DFT results

- monoclinic H1 I1 Na2 S1 in P2<sub>1</sub>/m: DFT-r2SCAN 46 component of the elastic stiffness tensor in Voigt notation 3.1 GPa